DFT results

Compound; Space group; Theory; Result; experimental value
B20 PtAl; P213, no. 198; r2SCAN+D3; unit-cell edge length a 4.855 Å; a = 4.866 Å (FeSi type)
cubic BaTiO3; Pm-3m; revPBE+D3; "G_iso 112 GPa; Young's modulus (isotropic average) 275 GPa; ν (polycrystalline) 0.225; second-order elastic constant C11 297 GPa; second-order elastic constant C12 101 GPa; second-order elastic constant C13 101 GPa"; "Young's modulus 120 GPa (cubic, ceramic, above Tc), C11 214 GPa (cubic), C12 140 GPa (cubic); BaTiO3 (tetragonal, P4mm): shear modulus 67 GPa (polycrystal, 293 K, isotropic average from single-crystal data), Poisson's ratio 0.332 (293 K, polycrystal average from single-crystal data)"